Crystal & Symmetry & System & Method & Surface energy [J/m²] \\
\hline
gallium zirconium selenide GaZrSe & #62 & (102) slab & r2SCAN+rVV10 & 0.9 \\
Ba$_{2}$PtAg intermetallic & #11 & (001) slab & r2SCAN & 0.3 \\
Au$_{5}$Sn intermetallic & #155 & (0001) slab & PBE & 0.6 \\
calcium lanthanum silicide CaLaSi$_{2}$ & #59 & (001) slab & r2SCAN & 0.6 \\
(10-12) hcp lutetium surface & - & - & PBE & 1.1 \\
magnesium gallium boride MgGaB$_{3}$ & #166 & (0001) slab & r2SCAN & 0.5 \\
(001) matlockite-type strontium fluorochloride surface & - & - & r2SCAN+rVV10 & 0.3 \\
(210) CsCl-type LiMg surface & - & - & r2SCAN+rVV10 & 0.8 \\
(100) HfPSe surface & #129 & another termination & r2SCAN & 1.4 \\
(100) Ba$_{3}$MgS$_{3}$Cl$_{2}$ surface & #62 & - & r2SCAN+rVV10 & 0.5 \\
behierite (tantalum borate) & - & (112) slab & r2SCAN & 1.1 \\
rubidium zinc oxide Rb$_{2}$Zn$_{3}$O$_{4}$ & #72 & (112) slab & r2SCAN+rVV10 & 0.7 \\